Calculations on a (0001)-oriented surface of LaY2Ni9 intermetallic (R-3m) (outermost layer 3 Ni, subsurface Y and, on the other side, outermost layer LaNi2, subsurface 3 Ni) with DFT-r2SCAN yield an average surface energy of the two slab faces of 1.66 J/m² and a mean direction-averaged surface stress (tensile positive) of 1.8 N/m.